We ran HSE on monoclinic Sr4CaYCu4Co2O14 (C2/m, #12) and found that its largest absolute integrated magnetization in any Co atomic sphere is 2.84 Bohr magnetons, its largest absolute integrated magnetization in any Cu atomic sphere is 0.64 Bohr magnetons and its largest absolute integrated magnetization in any O atomic sphere is 0.32 Bohr magnetons.